{"formula": "clean (110) surface of tungsten", "case": "reaction HfCl4 → HfCl3* + Cl* at a full inhibitor layer of octylphosphonic acid (bound by OctPO3H2 → PC8H18O3* + ½ H2; 5.4 per nm²), less one molecule per cell,, 1.48 nm² supercell, gas pressure 10 Pa", "xc": "transition-state theory on r2SCAN+rVV10", "remark": "not checked against measurements; a structure isn't fully relaxed; an upper limit; from a constrained structure, not a true saddle; the final products' energy is unknown; the reference layer relaxed to a lower form; the top may be a constrained point on the way into the layer; the true top may be higher; with estimated vibrations", "log10(r_net / s⁻¹) per site at 150 °C, competing reactions neglected": -19.3, "log10(r_net / s⁻¹) per site at 250 °C, competing reactions neglected": -15.8, "log10(r_net / s⁻¹) per site at 350 °C, competing reactions neglected": -13.4}
{"formula": "amorphous Al2O3 with 7.2 OH per nm²", "case": "reaction Si3H8 → SiH(SiH3)2* + H* (with one of the surface's OH pulled off it and onto the Si in the product's settled form, so that the unit has no bond to the surface), 1.11 nm² cell, gas at 10 Pa", "xc": "transition-state theory on HSE06-D3(BJ)//r2SCAN+rVV10", "remark": "r2SCAN+rVV10 missed its lab check on sticking probabilities; a higher saddle may lie on the way; a product has no bond to the surface, and might desorb; includes a surface proton's move; one patch of a glass that a learned potential made; the product can fall back, so it assumes a further step that takes 1 s; the slab has a lower form; with estimated vibrations", "log10(r_net / s⁻¹) per site at 150 °C, competing reactions neglected": -11.8, "log10(r_net / s⁻¹) per site at 250 °C, competing reactions neglected": -12.4, "log10(r_net / s⁻¹) per site at 350 °C, competing reactions neglected": -12.8, "log10(r_net / s⁻¹) per site at 450 °C, competing reactions neglected": -13.0}
{"formula": "TiN(111), with a full layer of O in the places of the next N, and H on one O in three, carrying the product of O-H* + Mo(MeCp)(CO)2(NO) → O-Mo(CO)2(NO)* + MeCpH", "case": "reaction Mo(CO)2(NO)* + H2 → Mo(CO)(NO)(H2)* + CO, lateral cell area: 0.93 nm²", "xc": "optB88-vdW//r2SCAN+rVV10", "remark": "not checked against measurements", "reaction energy with the products still adsorbed, referenced to the separated reactants [eV]": 0.99, "ΔE, separated reactants → separated products [eV]": 1.25, "gaseous product desorption energy [eV]": 0.27}
{"formula": "amorphous HfO₂ with 6.7 OH/nm²", "case": "reaction OH* + toluidine → C7H8N* + H2O (toluidine = p-toluidine), 1.19 nm² supercell, gas pressure 10 Pa", "xc": "transition-state theory on r2SCAN+rVV10", "remark": "this method missed its lab check on sticking probabilities; one patch of a glass that a learned potential made", "log10(r_net / s⁻¹) per site at 150 °C, competing reactions neglected": -5.9, "log10(r_net / s⁻¹) per site at 250 °C, competing reactions neglected": -2.3, "log10(r_net / s⁻¹) per site at 350 °C, competing reactions neglected": -1.5, "log10(r_net / s⁻¹) per site at 450 °C, competing reactions neglected": -1.0}
{"formula": "amorphous SiO₂ with 4.1 OH/nm²", "case": "hydridodimethylaluminium adsorbed on a full inhibitor layer of (dimethylamino)trimethylsilane (bound by SiMe3(NMe2) + H* → SiC3H9* + C2H7N; 2.8 per nm²), less one molecule per cell,, lateral cell area: 1.45 nm²", "xc": "ωB97M-V//r2SCAN+rVV10", "remark": "not checked against measurements; one patch of a glass that a learned potential made; the slab has a lower form", "ΔE_ads for the molecularly adsorbed state (negative = stable) [eV]": -0.98}
{"formula": "bare cubic TaN(100), distorted", "case": "tetrakis(ethylmethylamido)hafnium adsorbed, 1.54 nm² cell", "xc": "r2SCAN+rVV10", "remark": "a structure isn't fully relaxed; the ideal slab's distortion is peculiar to this cell", "minimum interatomic distance between Hf of the adsorbed molecule and N of the substrate surface [angstrom]": 2.05, "minimum interatomic distance between N of the adsorbed molecule and Ta of the substrate surface [angstrom]": 2.30, "maximum relative elongation of the molecule's Hf–N bonds on adsorption [%]": 14, "net QTAIM (Bader) charge of the adsorbed species [e]": -0.22}
{"formula": "clean (0001) surface of ruthenium", "case": "reaction [C12H28NSi]* + HfCl4 → Cl* + [C12H28NSi]HfCl3* at a full inhibitor layer of (dimethylamino)dimethyl(octyl)silane (bound by SiMe2(nOct)(NMe2) → SiC12H28N* + ½ H2; 1.9 per nm²), less one molecule per cell,, 1.57 nm² supercell, gas pressure 10 Pa", "xc": "transition-state theory on r2SCAN+rVV10", "remark": "not checked against measurements; from a constrained structure, not a true saddle; the product can fall back, so it assumes a further step that takes 1 s; the reference layer relaxed to a lower form; with estimated vibrations", "log10(r_net / s⁻¹) per site at 150 °C, competing reactions neglected": -7.9, "log10(r_net / s⁻¹) per site at 250 °C, competing reactions neglected": -8.9, "log10(r_net / s⁻¹) per site at 350 °C, competing reactions neglected": -9.6}
{"formula": "Si(100)-(2×1), with one Cl on each dimer atom", "case": "bis(cyclopentadienyl)ruthenium adsorbed, 1.18 nm² cell", "xc": "transition-state theory on HSE06-D3(BJ)//r2SCAN+rVV10", "remark": "not checked against measurements", "Arrhenius desorption activation energy of the intact molecule at 250 °C [eV]": 0.46, "log10 of the first-order rate constant for molecular desorption in s⁻¹ at 150 °C": 11.0, "log10 of the first-order rate constant for molecular desorption in s⁻¹ at 250 °C": 12.1, "log10 of the first-order rate constant for molecular desorption in s⁻¹ at 350 °C": 12.7}